At the ωB97X-D3(BJ) level, the product complex of the gas-phase protolysis NiCp2 + CH3CH2OH → Ni(CH3CH2O)Cp + CpH (triplet electronic state) shows a r_H–C (bond formed during the reaction) of 1.11 Å and a hydrogen-carbon bond order from Mayer analysis for the bond that the reaction forms of 0.91.
At the ωB97X-D3(BJ) level, the transition state of the gas-phase protolysis Zn(C2H5)(OH) + H2O → Zn(OH)2 + C2H6 (singlet path) shows an incipient H–C bond distance of 1.43 Å and a MBO of the forming H–C bond of 0.42.
According to ωB97X-D3(BJ), the transition state of the gas-phase protolysis MoCp2Cl2 + HCOOH → Mo(HCOO)CpCl2 + CpH (singlet-state reaction) has an incipient H–C bond distance of 1.36 Å and a MBO of the forming H–C bond of 0.45.
At the ωB97X-D3(BJ) level, the pre-reaction complex of the gas-phase protolysis In(CH3)3 + (CH3)2NNH2 → In(CH3N(CH3)NH)(CH3)2 + CH4 (spin multiplicity 1) shows a r_H–C (bond formed during the reaction) of 2.60 Å and a hydrogen-carbon bond order from Mayer analysis for the bond that the reaction forms of 0.03.
According to ωB97X-D3(BJ), the product complex of the gas-phase silylation Rh(EtCp)(cod) + SiH4 → Rh(SiH3)(cod) + EtCpH (singlet; EtCpH: 1-ethylcyclopentadiene, cod: 1,5-cyclooctadiene) has a r_H–C (bond formed during the reaction) of 1.09 Å and a hydrogen-carbon bond order from Mayer analysis for the bond that the reaction forms of 0.94.
According to ωB97X-D3(BJ), the reactant complex of the gas-phase protolysis Co(EtCp)2 + HCOOH → Co(EtCp)(HCOO) + EtCpH (doublet; EtCpH: 1-ethylcyclopentadiene) has a r_H–C (bond formed during the reaction) of 2.15 Å and a hydrogen-carbon bond order from Mayer analysis for the bond that the reaction forms of 0.04.
At the ωB97X-D3(BJ) level, the first-order saddle point on the gas-phase protolysis pathway from Ga(C2H5)2F + HF to Ga(C2H5)F2 + C2H6 (singlet-state reaction) shows an incipient H–C bond distance of 1.47 Å and a MBO of the forming H–C bond of 0.36.
According to ωB97X-D3(BJ), the transition state of the gas-phase protolysis Ni(CH2CHCH2)Cp + H2O2 → Ni(OOH)Cp + CH3CHCH2 (triplet PES) has an incipient H–C bond distance of 1.43 Å and a MBO of the forming H–C bond of 0.50.